With r²SCAN, we obtain for La3Ga4Al2 (C2/m) an elastic stiffness C46 of -2.8 GPa.

Calculations on F1 La1 O4 Se1 (#12) with r²SCAN yield an elastic stiffness C46 of -0.2 GPa.

Calculations on C11H12N4O3S (#2) with r²SCAN+rVV10 yield an elastic stiffness C45 of 0.4 GPa, an elastic stiffness C46 of 3.4 GPa and an elastic stiffness C56 of 0.3 GPa.

Calculations on ScNb3(PO4)6 (R3) with r²SCAN yield an elastic stiffness C15 of 0.1 GPa.

With r²SCAN, we obtain for CeOs2B2 (Fddd) an elastic stiffness C11 of 284 GPa, an elastic stiffness C12 of 132 GPa, an elastic stiffness C13 of 177 GPa, an elastic stiffness C22 of 299 GPa, an elastic stiffness C23 of 73.8 GPa and an elastic stiffness C33 of 242 GPa.

With r²SCAN, we obtain for BaCo2Ga5 (Immm) an elastic stiffness C44 of 32.9 GPa, an elastic stiffness C55 of 30.6 GPa and an elastic stiffness C66 of 61.2 GPa.

Calculations on ZrTiN2 (R-3m) with r²SCAN yield an elastic stiffness C11 of 471 GPa, an elastic stiffness C12 of 142 GPa, an elastic stiffness C13 of 186 GPa, an elastic stiffness C33 of 465 GPa, an elastic stiffness C44 of 195 GPa and an elastic stiffness C14 of 31.1 GPa.

With r²SCAN+rVV10, we obtain for Cr2 Ta1 Te6 (#12) an elastic stiffness C44 of 26.9 GPa, an elastic stiffness C55 of 8.7 GPa, an elastic stiffness C66 of 8.7 GPa, an elastic stiffness C15 of -0.3 GPa, an elastic stiffness C25 of -0.4 GPa and an elastic stiffness C35 of 6.7 GPa.

With r²SCAN, we obtain for As1 Fe1 Se1 (#4) an elastic stiffness C11 of 289 GPa, an elastic stiffness C12 of 49.9 GPa, an elastic stiffness C13 of 59.9 GPa, an elastic stiffness C22 of 326 GPa, an elastic stiffness C23 of 46.8 GPa and an elastic stiffness C33 of 287 GPa.

With r²SCAN, we obtain for Tm2Fe2Si2C (C2/m) an elastic stiffness C44 of 76.7 GPa, an elastic stiffness C55 of 92.3 GPa, an elastic stiffness C66 of 111 GPa, an elastic stiffness C15 of -16.5 GPa, an elastic stiffness C25 of -2.2 GPa and an elastic stiffness C35 of 20.8 GPa.

Calculations on C4H8B8N2 (#15) with r²SCAN+rVV10 yield an elastic stiffness C44 of 5.5 GPa, an elastic stiffness C55 of 9.3 GPa, an elastic stiffness C66 of 6.1 GPa, an elastic stiffness C15 of 0.7 GPa, an elastic stiffness C25 of -3.0 GPa and an elastic stiffness C35 of 3.4 GPa.

Calculations on Ge2 Rh2 Sr1 (#139) with r²SCAN yield an elastic stiffness C11 of 194 GPa, an elastic stiffness C12 of 77.7 GPa, an elastic stiffness C13 of 56.1 GPa, an elastic stiffness C33 of 99.9 GPa, an elastic stiffness C44 of 62.4 GPa and an elastic stiffness C66 of 87.9 GPa.

Calculations on ordered Ba0.5Sr0.5AuBi (#164) with r²SCAN+rVV10 yield an elastic stiffness C11 of 113 GPa, an elastic stiffness C12 of 54.8 GPa, an elastic stiffness C13 of 21.4 GPa, an elastic stiffness C33 of 55.3 GPa, an elastic stiffness C44 of 23.7 GPa and an elastic stiffness C14 of 5.2 GPa.

Calculations on C6H8N2 (#14) with r²SCAN+rVV10 yield an elastic stiffness C46 of 2.3 GPa.

Calculations on C12H12CdI2N2 (#15) with r²SCAN+rVV10 yield an elastic stiffness C11 of 14.1 GPa, an elastic stiffness C12 of 5.6 GPa, an elastic stiffness C13 of 13.0 GPa, an elastic stiffness C22 of 34.7 GPa, an elastic stiffness C23 of 5.8 GPa and an elastic stiffness C33 of 20.2 GPa.

With r²SCAN+U, we obtain for RbFeF4 (rubidium tetrafluoroferrate(III)) (#123) an elastic stiffness C11 of 160 GPa, an elastic stiffness C12 of 17.7 GPa, an elastic stiffness C13 of 20.5 GPa, an elastic stiffness C33 of 82.2 GPa, an elastic stiffness C44 of 2.6 GPa and an elastic stiffness C66 of 18.1 GPa.

Calculations on Ba1 Te4 Th1 (#12) with r²SCAN+rVV10 yield an elastic stiffness C46 of -0.5 GPa.

Calculations on Al2 Cu8 Zn1 (#2) with r²SCAN yield an elastic stiffness C45 of -21.5 GPa, an elastic stiffness C46 of 10.9 GPa and an elastic stiffness C56 of -15.0 GPa.

Calculations on In1 Pd2 Sb1 Ti2 (#122) with r²SCAN yield an elastic stiffness C11 of 180 GPa, an elastic stiffness C12 of 102 GPa, an elastic stiffness C13 of 102 GPa, an elastic stiffness C33 of 176 GPa, an elastic stiffness C44 of 58.5 GPa and an elastic stiffness C66 of 58.4 GPa.

With r²SCAN, we obtain for Rh1 Ru5 Ta4 (#12) an elastic stiffness C11 of 416 GPa, an elastic stiffness C12 of 216 GPa, an elastic stiffness C13 of 186 GPa, an elastic stiffness C22 of 408 GPa, an elastic stiffness C23 of 209 GPa and an elastic stiffness C33 of 435 GPa.

Calculations on Cu2 Mn1 Sc3 (#123) with r²SCAN yield an elastic stiffness C11 of 135 GPa, an elastic stiffness C12 of 53.9 GPa, an elastic stiffness C13 of 56.1 GPa, an elastic stiffness C33 of 122 GPa, an elastic stiffness C44 of 55.3 GPa and an elastic stiffness C66 of 51.1 GPa.

Calculations on Mg8Al3 (P-1) with r²SCAN yield an elastic stiffness C11 of 79.2 GPa, an elastic stiffness C12 of 34.7 GPa, an elastic stiffness C13 of 29.0 GPa, an elastic stiffness C22 of 72.0 GPa, an elastic stiffness C23 of 32.0 GPa and an elastic stiffness C33 of 78.6 GPa.

Calculations on Ba1 Ga2 Si1 Zn1 (#44) with r²SCAN yield an elastic stiffness C44 of 51.2 GPa, an elastic stiffness C55 of 55.1 GPa and an elastic stiffness C66 of 43.8 GPa.

With r²SCAN+rVV10, we obtain for C6H2N6O2 (#14) an elastic stiffness C11 of 57.4 GPa, an elastic stiffness C12 of 35.4 GPa, an elastic stiffness C13 of 18.9 GPa, an elastic stiffness C22 of 35.8 GPa, an elastic stiffness C23 of 15.0 GPa and an elastic stiffness C33 of 27.4 GPa.

With r²SCAN+rVV10, we obtain for C22H32N2O11 (#1) an elastic stiffness C24 of 0.3 GPa, an elastic stiffness C25 of 1.0 GPa, an elastic stiffness C26 of 1.7 GPa, an elastic stiffness C34 of 0.0 GPa, an elastic stiffness C35 of 0.8 GPa and an elastic stiffness C36 of 0.3 GPa.

With r²SCAN, we obtain for Cu2 Mg1 O4 (#88) an elastic stiffness C16 of 20.0 GPa.

With r²SCAN+U, we obtain for Ag1 Co1 F3 (#12) an elastic stiffness C44 of 13.2 GPa, an elastic stiffness C55 of 12.3 GPa, an elastic stiffness C66 of 10.3 GPa, an elastic stiffness C15 of -19.6 GPa, an elastic stiffness C25 of 4.8 GPa and an elastic stiffness C35 of -2.3 GPa.

Calculations on Mg6AgIn2 (C2/m) with r²SCAN yield an elastic stiffness C46 of 1.5 GPa.

Calculations on Hf2Ti3In3 (Immm) with r²SCAN yield an elastic stiffness C11 of 137 GPa, an elastic stiffness C12 of 87.3 GPa, an elastic stiffness C13 of 72.2 GPa, an elastic stiffness C22 of 140 GPa, an elastic stiffness C23 of 79.7 GPa and an elastic stiffness C33 of 165 GPa.

Calculations on As1 Bi1 Hg1 (#63) with r²SCAN+rVV10 yield an elastic stiffness C11 of 82.3 GPa, an elastic stiffness C12 of 50.5 GPa, an elastic stiffness C13 of 8.0 GPa, an elastic stiffness C22 of 61.4 GPa, an elastic stiffness C23 of 2.5 GPa and an elastic stiffness C33 of 126 GPa.

With r²SCAN+rVV10, we obtain for Ga2Te5 (digallium pentatelluride) (#87) an elastic stiffness C16 of -6.7 GPa.

Calculations on Mn1 Nb1 O4 (#6) with r²SCAN+U yield an elastic stiffness C46 of 13.0 GPa.